DFT results

Si-site vacancy in the interface region of SiO2 on a 4H-SiC(1-100) substrate, at a depth of 3.7 Å in the 4H-SiC from interface 1, site bound to 4 C by DFT-HSE06 (remark: one site in one model; this method missed its lab check) → E(-2/-3) − EV, with EV of amorphous SiO2 5.01 eV, trap depth below the conduction band of amorphous SiO2, -2/-3 transition 2.46 eV
O atom in an interstitial position near the boundary between orthorhombic HfO2(100) and amorphous SiO2, 0.1 Å into the orthorhombic HfO2 from interface 1, bonded to 1 Hf + 1 O at charge +1, bonded to 1 Hf + 1 Si at charge -2 by DFT-HSE06 (remark: one site in one model; a metastable level; this method missed its lab check) → E(-1/-2) − EV, with EV of amorphous SiO2 2.09 eV, trap depth below the conduction band of amorphous SiO2, -1/-2 transition 5.38 eV
interstitial O near the SiO2/Si(110) interface, 3.2 Å into the amorphous SiO2 from interface 1, bonded to 2 Si at charge 0, bonded to 1 H + 1 Si at charge -2 by DFT-HSE06 (remark: one site in one model; one charge is only metastable; its rebonding leaves an atom further out short of a bond; the defect moves or rebonds away from this site; not converged with the cell's size; this method missed its lab check) → E(-1/-2) − EV, with EV of amorphous SiO2 4.78 eV, trap depth below the conduction band of amorphous SiO2, -1/-2 transition 2.69 eV